Computed values

La2NiCu3Sn4 in P-4m2, 119Sn Mössbauer spectrum; r2SCAN; ⟨δ⟩ relative to CaSnO3 or SnO2 1.81 mm/s
In4Sn3O12 in P1, Sn-119 Moessbauer spectrometry; r2SCAN; ⟨δ⟩ relative to CaSnO3 or SnO2 0.16 mm/s
YPd4Sn6 in I-42m, Sn-119 Moessbauer spectrometry; r2SCAN; ⟨δ⟩ relative to CaSnO3 or SnO2 2.11 mm/s
Ba2Au3Sn5 in C2/c, Sn-119 Moessbauer spectrometry; r2SCAN; ⟨δ⟩ relative to CaSnO3 or SnO2 2.19 mm/s
La3Pt2Sn4 in C2/m, 119Sn Mössbauer spectrum; r2SCAN; ⟨δ⟩ relative to CaSnO3 or SnO2 1.84 mm/s
PtSn2 in P21/c, 119Sn Mössbauer spectrum; r2SCAN; ⟨δ⟩ relative to CaSnO3 or SnO2 2.17 mm/s
Tl2Sn3I8 in C2/m, Sn-119 Moessbauer spectrometry; r²SCAN+rVV10; ⟨δ⟩ relative to CaSnO3 or SnO2 4.02 mm/s
Ba2Pt3CuSn4 in P-4m2, Sn-119 Moessbauer spectrometry; r2SCAN; ⟨δ⟩ relative to CaSnO3 or SnO2 1.84 mm/s
Rb6Sn5I6F10 in C2/m, 119Sn Mössbauer spectrum; r²SCAN+rVV10; ⟨δ⟩ relative to CaSnO3 or SnO2 3.42 mm/s
Ti7Sn4 in R-3m, 119Sn Mössbauer spectrum; r2SCAN; ⟨δ⟩ relative to CaSnO3 or SnO2 1.71 mm/s
tin(II) oxysulfate in P-421c, Sn-119 Moessbauer spectrometry; r2SCAN; ⟨δ⟩ relative to CaSnO3 or SnO2 3.56 mm/s
Y5Sn11 in Immm, Sn-119 Moessbauer spectrometry; r2SCAN; ⟨δ⟩ relative to CaSnO3 or SnO2 2.23 mm/s
Mg5InSn4 in P4/mmm, Sn-119 Moessbauer spectrometry; r2SCAN; ⟨δ⟩ relative to CaSnO3 or SnO2 2.57 mm/s
LaMgSn2 in I-42m, Sn-119 Moessbauer spectrometry; r2SCAN; ⟨δ⟩ relative to CaSnO3 or SnO2 2.10 mm/s
YFeSn3 in Amm2, Sn-119 Moessbauer spectrometry; r2SCAN; ⟨δ⟩ relative to CaSnO3 or SnO2 2.11 mm/s
SrCaSn3 in Cmcm, Sn-119 Moessbauer spectrometry; r2SCAN; ⟨δ⟩ relative to CaSnO3 or SnO2 2.20 mm/s